Computed values

Compound & Space group & System & Method & Formation energy with respect to competing phases (LDA) [meV per atom] \\
\hline
Nd3Ru4Ge13 & Pm-3n & compare: mixture & LDA against the same mixture relaxed again & 37 \\
SrZn12 & Fm-3c & compare: mixture & LDA against the same mixture relaxed again & 3 \\
NiP & Pbca & compare: mixture & LDA against the same mixture relaxed again & 19 \\
MgVOsIr & F-43m & compare: mixture & LDA against the same mixture relaxed again & 49 \\
Cr17FeSi36 & P4/mmm & compare: mixture & LDA against the same mixture relaxed again & 17 \\
InSnI4 & P1 & compare: mixture & LDA against the same mixture relaxed again & 54 \\
HfTi2O6 & Fddd & compare: mixture & LDA against the same mixture relaxed again & 46 \\
Sc4Ti15WN20 & P4/m & compare: mixture & LDA against the same mixture relaxed again & 31 \\
Mn2WSi & Fm-3m & compare: mixture & LDA against the same mixture relaxed again & -89 \\
La5Si4 & P6/mmm & compare: mixture & LDA against the same mixture relaxed again & -28 \\
Sr15LaBiCr15O64 & P-4 & compare: mixture & LDA against the same mixture relaxed again & 28 \\
Li9Co8Al19 & P-31m & compare: mixture & LDA against the same mixture relaxed again & 16 \\
Co2HfSi & Fm-3m & compare: mixture & LDA against the same mixture relaxed again & 178 \\
Lu6PtGe2Si8 & Pmm2 & compare: mixture & LDA against the same mixture relaxed again & 20 \\
Nb4MnAlSi2 & I4/mcm & compare: mixture & LDA against the same mixture relaxed again & 79 \\
Ca18Mg5PtO24 & P-1 & compare: mixture & LDA against the same mixture relaxed again & 98 \\
NbPS & Immm & compare: mixture & LDA against the same mixture relaxed again & 32 \\
BeAl2SiO6 & Pna21 & compare: mixture & LDA against the same mixture relaxed again & 10 \\
V36Au12C25 & P31m & compare: mixture & LDA against the same mixture relaxed again & -19 \\
Cs2Sc5Th3As4Te6 & R-3m & compare: mixture & LDA against the same mixture relaxed again & 35 \\
NbZnAl2 & P4/mmm & compare: mixture & LDA against the same mixture relaxed again & 65 \\
Sc9V6C14 & C2/m & compare: mixture & LDA against the same mixture relaxed again & 15 \\